Within r²SCAN+D3(BJ), a neutral v_Te center (site 1 of 9) in BiSb5Te9 (P3m1) (45-atom cell, μ_i = μ_i(pure element)) is found to have a ΔE_f of 1.66 eV.
A neutral Ru_Si center in Ru3GeSi2 (P4/mmm) (24-atom cell, μ_i = μ_i(pure element)) was studied in r2SCAN meta-GGA, where its ΔE_f equals 2.79 eV.
A neutral v_Te center in Mg2STe (R3m) (64-atom cell, μ_i = μ_i(pure element)) was studied in r2SCAN meta-GGA, where its ΔE_f equals 3.18 eV.
Within HSE06 hybrid DFT, a neutral H interstitial in CdZn6O7 (C2) (28-atom cell, from the pure elements) (remark: doubtful: it includes the strain energy of another functional's geometry) is found to have a ΔE_f of 1.09 eV.
Within DFT (PBEsol), a neutral v_Si center (next to 1 Ge and 3 Si) in GeSi3 (Pmmn) (32-atom cell, Si-rich growth conditions) is found to have a ΔE_f of 3.45 eV.
A neutral v_Cd center in Zn5CdMg2O8 (P3m1) (64-atom cell, μ_i = μ_i(pure element)) was studied in DFT (PBEsol) (remark: doubtful: a reported test of magnetic order or of stability may not show what is said of it), where its ΔE_f equals 4.27 eV.
Within r2SCAN meta-GGA, a neutral Cu_Sn center (site 1 of 2) in Sn3GaCuO8 (Cm) (26-atom cell, μ_i = μ_i(pure element)) is found to have a ΔE_f of 2.99 eV.
Within DFT-LDA, a neutral v_Ca center (next to 1 Ca, 3 La and 12 Zn) in Zn8LaCa3 (P3) (36-atom cell, μ_i = μ_i(pure element)) (remark: doubtful: it includes the strain energy of another functional's geometry) is found to have a ΔE_f of 1.16 eV.